Q: What does DFT-r2SCAN give for Fe2Ni3 in C2/m?
A: The V/N is 11.1 Å3/atom.

Q: What does r2SCAN+DMFT at 600 K give for Rb2Mn3S4 in Ibam?
A: The DMFT magnetic-ion character of the band-edge states (lesser of the two edge values, 0 if there is no gap or a broad band defines it) is 41 %.

Task: estimate the DFT-PBEsol result for Y$_3$ZnIn$_2$(103) in #123.
Answer: electron work function 3.66 eV

Q: What does DFT-r2SCAN give for Sr$_4$RuNbO$_8$(010) in #65?
A: The ionization energy is 1.87 eV.

Q: What does DFT-r2SCAN give for Ag$_6$VF$_{12}$ in #148 (remark: the magnetic order is undecided)?
A: The largest site-resolved magnetic moment is 0.43 Bohr magnetons, the volume magnetization μ$_{0M}$ is 0.04 T and the Fermi-level spin polarization magnitude is 98 %.

Task: estimate the DFT-r2SCAN result for Ba$_3$Si$_4$P$_6$(10$\bar{1}$) in #11.
Answer: surface formation energy 0.59 J/m^2

Q: What does DFT-r2SCAN give for the (201) surface of Y3Cu2 in P4/mbm?
A: The electron work function is 3.28 eV.

Task: estimate the PBEsol+U+V result for V$_3$MoO$_6$ in #146 (element: V).
Answer: average linear-response Hubbard U 6.03 eV, mean linear-response V (metal–ligand) 1.09 eV and d-projected weight at the valence-band maximum (VBM) within PBEsol+U+V 61 %

Task: estimate the G0W0 with spin-orbit coupling result for anti-Ruddlesden-Popper Ba4Sb2O in I4/mmm.
Answer: calculated band gap E$_g$ 1.37 eV

Q: What does DFT-r2SCAN give for Na$_4$FeAl$_3$O$_8$ in #1 (remark: the magnetic order is undecided)?
A: The net magnetization is 0.31 μB per atom.

Q: What does diffusion Monte Carlo on cohesion (with LDA's fixed nodes) give for clinocervantite (SbO$_2$)?
A: The atomisation energy per atom calculated with diffusion QMC is 4.29 eV atom⁻¹.
As measured, SbO2 (phase not stated) has a cohesive energy of 4.1853 eV per atom (0 K).

Task: estimate the DFT-PBEsol result for V$_3$Co$_3$Ga$_2$ in #224.
Answer: incompressibility 215 GPa